Calculated properties

formula; space group; case; functional; remark; top optical phonon [cm-1]
AuIn3P2Te2; P-4m2; -; DFT-LDA; without LO-TO splitting; 302
Mg2Cu3In; Cmmm; -; hybrid DFT (HSE06); without LO-TO splitting; 270
ordered Sn0.4Si0.6; Imm2; under an applied pressure of 1.5 GPa; PET-OMAD-S (machine-learned potential); without LO-TO splitting; 455
ordered Mg0.5Zn0.5O; C2/m; under an applied pressure of 5 GPa; DFT (PBEsol); without LO-TO splitting; 552
YTiSi; P4/nmm; -; DFT (r2SCAN); without LO-TO splitting; 298
In2B2P3As; R3m; -; DFT (PBEsol); without LO-TO splitting; 701
TiNb2Ru; F-43m; under an applied pressure of 9 GPa; DFT (r2SCAN); without LO-TO splitting; 280
SrAgAsO4; Cmcm; -; r2SCAN+D3(BJ); without LO-TO splitting; 841
ZrRhPtIn; I-4m2; -; PET-OMat-S (machine-learned potential); without LO-TO splitting; 205
stannite Cu2ZnGeS4; I-42m; -1% biaxial strain in the (001) plane; DFT (r2SCAN); without LO-TO splitting; 378
LaInSe3; P21/m; -; DFT (PBEsol); without LO-TO splitting; 197
HgSnZn2Te4; C2/m; -; PET-MAD-S 1.6 (machine-learned potential); without LO-TO splitting; 143